DFT results

Q: What does r2SCAN meta-GGA give for amorphous Al64B36 oxide (remark: a learned potential made the glass)?
A: The static dielectric constant is 6.61.

Q: What does r2SCAN meta-GGA give for a-(SiO$_{2}$)$_{0.857}$(Al$_{2}$O$_{3}$)$_{0.109}$(B$_{2}$O$_{3}$)$_{0.034}$ (remark: a learned potential made the glass)?
A: The static dielectric constant is 4.14.

Q: What does r2SCAN meta-GGA give for a-(HfO$_{2}$)$_{0.84}$(Ta$_{2}$O$_{5}$)$_{0.105}$(SiO$_{2}$)$_{0.055}$ (remark: a learned potential made the glass)?
A: The static dielectric constant is 17.7.

Task: estimate the r2SCAN meta-GGA result for amorphous Al54Y32Sr14 oxide (remark: a learned potential made the glass).
Answer: static dielectric constant 11.4

Task: estimate the r2SCAN meta-GGA result for a-(SiO$_{2}$)$_{0.544}$(GeO$_{2}$)$_{0.344}$(Al$_{2}$O$_{3}$)$_{0.078}$(La$_{2}$O$_{3}$)$_{0.033}$ (remark: a learned potential made the glass).
Answer: static dielectric constant 6.23

Task: estimate the r2SCAN meta-GGA result for a-In$_{20}$Si$_{16}$Se$_{64}$ (remark: a learned potential made the glass).
Answer: static dielectric constant 10.3

Q: What does r2SCAN meta-GGA give for a-Si$_{0.58}$Al$_{0.33}$Sr$_{0.09}$O$_{0.698}$N$_{0.698}$ (remark: a learned potential made the glass)?
A: The static dielectric constant is 8.26.

Q: What does r2SCAN meta-GGA give for a-(Nb$_{2}$O$_{5}$)$_{0.6}$(La$_{2}$O$_{3}$)$_{0.4}$ (remark: a learned potential made the glass)?
A: The static dielectric constant is 24.1.